DFT results

Within a search for hops corrected in HSE06 (with a learned potential, which alone relaxed some or all structures), tetragonal tantalum borate (I4<sub>1</sub>/amd) (ion: F, by: interstitial, charge: -1, directions: 1) is found to have a migration barrier for interstitial F⁻ along the easiest path, by HSE06 of 0.30 eV.